NiAs-type PtSb, wavelength: 1064, thickness: 10 by PBEsol -> lowest of the three principal plasma energies 6.36 eV, ratio of the second-largest to the largest principal plasma energy 1, reflectivity R(λ = 1064 nm) 76 %, −Re(ε)/Im(ε) at a wavelength of 1064 nm 0.59, L* 86, red–green coordinate a* -3
rhombohedral Pb₂ThSi₂O₈ [R3̄m, rhombohedral] by r2SCAN, of the electrons alone, at long wavelengths -> double refraction 0.013, index of refraction (n) 2.120
SrCuTeF [P4/nmm] by r2SCAN -> formation enthalpy -2.1 eV per atom
orthorhombic Na₂PtS₂ [Immm, orthorhombic] by r2SCAN+rVV10 -> total (electronic + ionic) dielectric constant 12